Calculated properties

Task: estimate the LAK with a full core hole on r2SCAN geometries result for an O atom (neighbours Ga at 1.84 Å (which has 3 O), In at 2.12 Å (5 O), In at 2.13 Å (6 O); 2.94 Å from the defect) at an O vacancy (charge 0; the missing O was bonded to 2 Ga and 1 Zn; nearest metals Zn at 1.3 Å, Ga at 1.6 Å, Ga at 1.7 Å, Ga at 3.5 Å and In at 3.8 Å) in InGaZnO₄ in a low-density amorphous state at 4.75 g/cm³ (broadening = 1 eV, energy calibrated to expt. ZnO peak) (remark: such values missed their lab check; a learned potential made the glass).
Answer: onset of the O K-edge absorption (where the cross-section reaches 0.25 Mb) 531.63 eV, centroid of the O K-edge absorption (over 528 to 548 eV) 538.36 eV, peak energy of the O K-edge absorption (1st of 3 peaks) 533.9 eV, peak energy of the O K-edge absorption (2nd of 3 peaks) 536.2 eV and peak energy of the O K-edge absorption (3rd of 3 peaks) 538.3 eV

Q: What does r2SCAN with a full core hole give for an O atom (neighbours Zn at 1.94 Å (which has 4 O), Zn at 1.98 Å (4 O), Zn at 1.99 Å (5 O), Zn at 2.15 Å (4 O); 3.55 Å from the defect) at an O vacancy (charge 0; the missing O was bonded to 4 Zn; nearest metals Zn at 1.5 Å, Zn at 1.9 Å, Zn at 2.2 Å, Zn at 2.3 Å and Zn at 3.3 Å) in amorphous In-Zn oxide (In:Zn = 1:3) (1 eV broadening, energy scale calibrated to ZnO's measured peak) (remark: such values missed their lab check; a learned potential made the glass; includes a lasting rearrangement of the glass)?
A: The onset of the O K-edge absorption (where the cross-section reaches 0.25 Mb) is 531.76 eV, the centroid of the O K-edge absorption (over 528 to 548 eV) is 538.37 eV, the peak energy of the O K-edge absorption (1st of 3 peaks) is 534.2 eV, the peak energy of the O K-edge absorption (2nd of 3 peaks) is 537.3 eV and the peak energy of the O K-edge absorption (3rd of 3 peaks) is 544.6 eV.

Q: What does r2SCAN with half a core hole give for an O atom (neighbours In at 2.06 Å (which has 4 O), In at 2.20 Å (6 O), In at 2.20 Å (6 O), In at 2.42 Å (5 O); 2.83 Å from the defect) at an O vacancy (charge 0; the missing O was bonded to 2 In and 1 Ga; nearest metals Ga at 1.8 Å, In at 2.1 Å, In at 2.6 Å, In at 3.1 Å and In at 3.2 Å) in amorphous In-Ga-Zn oxide (In:Ga:Zn = 10:1:1) (1 eV broadening, energy scale calibrated to ZnO's measured peak) (remark: such values missed their lab check; a learned potential made the glass; it may ionize in a larger cell)?
A: The onset of the O K-edge absorption (where the cross-section reaches 0.25 Mb) is 531.17 eV, the centroid of the O K-edge absorption (over 528 to 548 eV) is 538.13 eV, the peak energy of the O K-edge absorption (1st of 3 peaks) is 534.0 eV, the peak energy of the O K-edge absorption (2nd of 3 peaks) is 538.5 eV and the peak energy of the O K-edge absorption (3rd of 3 peaks) is 541.4 eV.

Task: estimate the LAK with a full core hole on r2SCAN geometries result for an O atom (neighbours Ga at 1.85 Å (which has 5 O), Zn at 1.92 Å (4 O), Zn at 1.94 Å (4 O)) in amorphous indium gallium zinc oxide with an atomic ratio of In:Ga:Zn = 1:3:2 (undefected host, quenched structure no. 3, broadening width 1 eV, energies corrected to reproduce the experimental peak in ZnO) (remark: such values missed their lab check; a learned potential made the glass).
Answer: onset of the O K-edge absorption (where the cross-section reaches 0.25 Mb) 532.10 eV, centroid of the O K-edge absorption (over 528 to 548 eV) 538.67 eV, peak energy of the O K-edge absorption (1st of 3 peaks) 534.8 eV, peak energy of the O K-edge absorption (2nd of 3 peaks) 540.3 eV and peak energy of the O K-edge absorption (3rd of 3 peaks) 543.6 eV

Q: What does r2SCAN with half a core hole give for an O atom (neighbours Ga at 2.01 Å (which has 5 O), In at 2.07 Å (5 O), In at 2.08 Å (6 O), Zn at 2.18 Å (5 O)) in amorphous In-Ga-Zn oxide (In:Ga:Zn = 2:1:1) (defect-free, quenched sample 2, rearranged to a lower form, 1 eV broadening, energy scale calibrated to ZnO's measured peak) (remark: such values missed their lab check; a learned potential made the glass)?
A: The onset of the O K-edge absorption (where the cross-section reaches 0.25 Mb) is 532.13 eV, the centroid of the O K-edge absorption (over 528 to 548 eV) is 538.87 eV, the peak energy of the O K-edge absorption (1st of 3 peaks) is 535.1 eV, the peak energy of the O K-edge absorption (2nd of 3 peaks) is 539.5 eV and the peak energy of the O K-edge absorption (3rd of 3 peaks) is 541.4 eV.

Q: What does LAK with a full core hole on r2SCAN geometries give for an O atom (neighbours Zn at 1.92 Å (which has 4 O), Zn at 2.02 Å (4 O), In at 2.13 Å (6 O), Zn at 2.45 Å (5 O); 2.28 Å from the defect) at an O vacancy (charge 0; the missing O was bonded to 1 In and 3 Zn; nearest metals In at 1.5 Å, Zn at 1.7 Å, Zn at 2.4 Å, Zn at 2.4 Å and In at 3.4 Å) in amorphous indium zinc oxide with an atomic In:Zn ratio of 1:1 (broadening = 1 eV, energy calibrated to expt. ZnO peak) (remark: such values missed their lab check; a learned potential made the glass)?
A: The onset of the O K-edge absorption (where the cross-section reaches 0.25 Mb) is 531.39 eV, the centroid of the O K-edge absorption (over 528 to 548 eV) is 538.28 eV, the peak energy of the O K-edge absorption (1st of 3 peaks) is 533.4 eV, the peak energy of the O K-edge absorption (2nd of 3 peaks) is 537.4 eV and the peak energy of the O K-edge absorption (3rd of 3 peaks) is 545.7 eV.

Task: estimate the LAK with a full core hole on r2SCAN geometries result for an O atom (neighbours In at 2.17 Å (which has 4 O), In at 2.20 Å (6 O), In at 2.21 Å (5 O), In at 2.42 Å (5 O); 2.63 Å from the defect) at an O vacancy (charge 0; the missing O was bonded to 3 In; nearest metals In at 1.8 Å, In at 2.2 Å, In at 2.3 Å, In at 2.8 Å and Ga at 3.8 Å) in amorphous indium gallium oxide with an atomic In:Ga ratio of 3:1 (broadening = 1 eV, energy calibrated to expt. ZnO peak) (remark: such values missed their lab check; a learned potential made the glass).
Answer: onset of the O K-edge absorption (where the cross-section reaches 0.25 Mb) 530.81 eV, centroid of the O K-edge absorption (over 528 to 548 eV) 537.79 eV, peak energy of the O K-edge absorption (1st of 5 peaks) 532.8 eV, peak energy of the O K-edge absorption (2nd of 5 peaks) 535.1 eV, peak energy of the O K-edge absorption (3rd of 5 peaks) 537.6 eV and peak energy of the O K-edge absorption (4th of 5 peaks) 541.3 eV

Q: What does r2SCAN with a full core hole give for a random O atom in amorphous indium gallium zinc oxide with an atomic ratio of In:Ga:Zn = 1:1:2 (undefected) (remark: such values missed their lab check; a learned potential made the glass)?
A: The onset of the O K-edge absorption (where the cross-section reaches 0.25 Mb, with 1 eV broadening, calibrated to ZnO's measured peak, mean over 32 sites) is 532.07 eV, the onset of the O K-edge absorption (where the cross-section reaches 0.25 Mb, with 1 eV broadening, calibrated to ZnO's measured peak, lowest of 32 sites) is 531.24 eV, the onset of the O K-edge absorption (where the cross-section reaches 0.25 Mb, with 1 eV broadening, calibrated to ZnO's measured peak, highest of 32 sites) is 532.68 eV, the scatter (1σ) of the onset of the O K-edge absorption (over 32 sites) is 0.37 eV, the onset of the O K-edge absorption (where the cross-section reaches 0.25 Mb, with 1 eV broadening, calibrated to ZnO's measured peak, mean over the 3 sites where it's bonded to 2 Ga and 1 Zn) is 532.59 eV and the onset of the O K-edge absorption (where the cross-section reaches 0.25 Mb, with 1 eV broadening, calibrated to ZnO's measured peak, mean over the 4 sites where it's bonded to 1 Ga and 2 Zn) is 532.27 eV.